Calculated properties

1. O vacancy near the interface of amorphous Al₂O₃ on bixbyite In₂O₃(001), a-Al₂O₃ side, 4.0 Å from interface 1, site with 3 Al nearest neighbors: HSE (remark: one site in one model; one charge is only metastable; includes a wider rearrangement of the stack; not converged with the cell's size; a lower structure may be missing; this method missed its lab check; includes rebonding) vertical level above valence band of bixbyite In2O3 (charge +1 to +2) 0.77 eV, relaxation energy after the vertical transition (charge +1 to +2) 3.46 eV, mass-weighted displacement ΔQ between the charge states (+2/+1) 17.7 amu^½ Å